According to r2SCAN meta-GGA, EuAuAl (Pnma) has an average Eu Bader charge of 1.28 e, an average Au Bader charge of -2.35 e and an average Al Bader charge of 1.06 e. At the r²SCAN+rVV10 level, Ba$_8$Bi$_5$F (I$\bar{4}$, tetragonal) shows an average Ba Bader charge of 1.25 e, an average Bi Bader charge of -1.81 e and an average F Bader charge of -0.93 e. At the r2SCAN meta-GGA level, La$_8$Zr (I4/mmm, tetragonal) shows an average La Bader charge of 0.12 e and an average Zr Bader charge of -0.94 e. At the r²SCAN+U+rVV10 level, TlBa$_2$MnCl$_8$ (P$\bar{1}$, triclinic) shows an average Tl Bader charge of 0.80 e, an average Ba Bader charge of 1.62 e, an average Mn Bader charge of 1.59 e and an average Cl Bader charge of -0.70 e. At the r2SCAN meta-GGA level, Pd4Sn3Ge (Pm) shows an average Pd Bader charge of -0.53 e, an average Sn Bader charge of 0.61 e and an average Ge Bader charge of 0.30 e. At the r2SCAN meta-GGA level, Ba$_2$Au$_7$As (P$\bar{4}$m2, tetragonal) shows an average Ba Bader charge of 1.43 e, an average Au Bader charge of -0.39 e and an average As Bader charge of -0.17 e. At the r²SCAN+rVV10 level, C$_7$H$_7$BrOS (P2$_1$2$_1$2$_1$, orthorhombic) shows an average C Bader charge of -0.08 e, an average H Bader charge of 0.09 e, an average O Bader charge of -1.34 e, an average S Bader charge of 1.34 e and an average Br Bader charge of -0.07 e. According to r²SCAN+U+rVV10, Mn3TiO8 (R-3m) has an average Mn Bader charge of 1.99 e, an average Ti Bader charge of 2.38 e and an average O Bader charge of -1.04 e. According to r²SCAN+rVV10, Rb$_2$B$_2$S$_5$ (Pnma, orthorhombic) has an average Rb Bader charge of 0.84 e, an average B Bader charge of 1.77 e and an average S Bader charge of -1.04 e. At the r²SCAN+U level, Li$_8$NpO$_6$ (R$\bar{3}$, rhombohedral) shows an average Li Bader charge of 0.88 e, an average Np Bader charge of 2.38 e and an average O Bader charge of -1.57 e. At the r²SCAN+rVV10 level, Rb3ZrTe3 (C2/m) shows an average Rb Bader charge of 0.79 e, an average Zr Bader charge of 1.44 e and an average Te Bader charge of -1.27 e. At the r2SCAN meta-GGA level, A15 V$_3$Sb shows an average V Bader charge of 0.45 e and an average Sb Bader charge of -1.36 e. At the r²SCAN+rVV10 level, La$_4$B$_4$Br$_5$ (C2/m, monoclinic) shows an average La Bader charge of 1.70 e, an average B Bader charge of -0.75 e and an average Br Bader charge of -0.76 e. According to r2SCAN meta-GGA, AlGe (Cm, monoclinic) has an average Al Bader charge of 1.72 e and an average Ge Bader charge of -1.72 e. At the r²SCAN+rVV10 level, Fe2NbTe3 (P21/m) shows an average Fe Bader charge of 0.26 e, an average Nb Bader charge of 1.13 e and an average Te Bader charge of -0.55 e. At the r²SCAN+rVV10 level, CuPaSn$_2$S$_5$ (Cmc2$_1$, orthorhombic) shows an average Cu Bader charge of 0.52 e, an average Pa Bader charge of 2.27 e, an average Sn Bader charge of 1.07 e and an average S Bader charge of -0.99 e. According to r2SCAN meta-GGA, Ag$_3$Au$_6$In (P2$_1$/m, monoclinic) has an average Ag Bader charge of 0.23 e, an average Au Bader charge of -0.25 e and an average In Bader charge of 0.84 e. At the r2SCAN meta-GGA level, Ba$_4$MgCd (P4/mmm, tetragonal) shows an average Ba Bader charge of 0.73 e, an average Mg Bader charge of -1.34 e and an average Cd Bader charge of -1.57 e. At the r2SCAN meta-GGA level, Zn$_2$InAsO$_6$ (C2/c, monoclinic) shows an average Zn Bader charge of 1.35 e, an average In Bader charge of 1.96 e, an average As Bader charge of 2.84 e and an average O Bader charge of -1.25 e. At the r2SCAN meta-GGA level, Na$_6$GaF$_{12}$ (R$\bar{3}$, rhombohedral) shows an average Na Bader charge of 0.91 e, an average Ga Bader charge of 2.19 e and an average F Bader charge of -0.64 e. According to r2SCAN meta-GGA, Ta$_6$Nb$_5$Rh (Immm, orthorhombic) has an average Ta Bader charge of 0.16 e, an average Nb Bader charge of 0.12 e and an average Rh Bader charge of -1.52 e. According to r2SCAN meta-GGA, Ba$_2$NiPt$_4$Sb$_3$ (P$\bar{4}$m2, tetragonal) has an average Ba Bader charge of 1.31 e, an average Ni Bader charge of 0.24 e, an average Pt Bader charge of -0.97 e and an average Sb Bader charge of 0.34 e. According to r2SCAN meta-GGA, Ca$_{12}$Zn$_6$Ga (Im$\bar{3}$, cubic) has an average Ca Bader charge of 1.21 e, an average Zn Bader charge of -1.90 e and an average Ga Bader charge of -3.12 e. According to r²SCAN+U, Na$_2$Cu$_2$Si$_4$O$_{11}$ (P$\bar{1}$, triclinic) has an average Na Bader charge of 0.90 e, an average Cu Bader charge of 1.27 e, an average Si Bader charge of 3.33 e and an average O Bader charge of -1.61 e. At the r2SCAN meta-GGA level, ScHf$_2$Pt$_9$ (P4/mmm, tetragonal) shows an average Sc Bader charge of 1.73 e, an average Hf Bader charge of 2.00 e and an average Pt Bader charge of -0.64 e. According to r2SCAN meta-GGA, Y$_3$Ni (Pnma, orthorhombic) has an average Y Bader charge of 0.87 e and an average Ni Bader charge of -2.61 e. According to r²SCAN+rVV10, SbS$_2$ (C2/m, monoclinic) has an average Sb Bader charge of 1.27 e and an average S Bader charge of -0.64 e. At the r2SCAN meta-GGA level, ScMn$_4$Ga$_8$ (I4/mmm, tetragonal) shows an average Sc Bader charge of 1.52 e, an average Mn Bader charge of 0.13 e and an average Ga Bader charge of -0.25 e. According to r2SCAN meta-GGA, Pb$_2$CoPaS$_5$ (Cmc2$_1$, orthorhombic) has an average Pb Bader charge of 1.11 e, an average Co Bader charge of 0.70 e, an average Pa Bader charge of 2.25 e and an average S Bader charge of -1.03 e. At the r2SCAN meta-GGA level, RbAg$_2$Ca$_2$F$_7$ (C2/m, monoclinic) shows an average Rb Bader charge of 0.91 e, an average Ag Bader charge of 0.74 e, an average Ca Bader charge of 1.67 e and an average F Bader charge of -0.82 e. According to r2SCAN meta-GGA, BaTh(PO4)2 (C2/c, #15) has an average Ba Bader charge of 1.73 e, an average Th Bader charge of 2.91 e, an average P Bader charge of 3.87 e and an average O Bader charge of -1.55 e. According to r2SCAN meta-GGA, Zr$_4$N$_5$ (I4/m, tetragonal) has an average Zr Bader charge of 2.24 e and an average N Bader charge of -1.79 e.